Calculated properties

The reaction S-S + CH3OH → S-OCH3 + H-S of one molecule with one S-S bond in amorphous GeS2 (at one 2.06 Å bond picked for a low product, with the attacked S bonded to 1 S and 1 Ge, and the leaving S to 1 S and 1 Ge at an angle of 95° to the bond, in the product) was studied in r2SCAN+rVV10 (remark: a learned potential made the glass), where its Bader charge of the attacked S equals 0.23 e, its Bader charge of the leaving S equals -0.31 e, its Bader charge of the molecule's O equals -1.09 e and its Bader charge of the transferred H equals 0.01 e.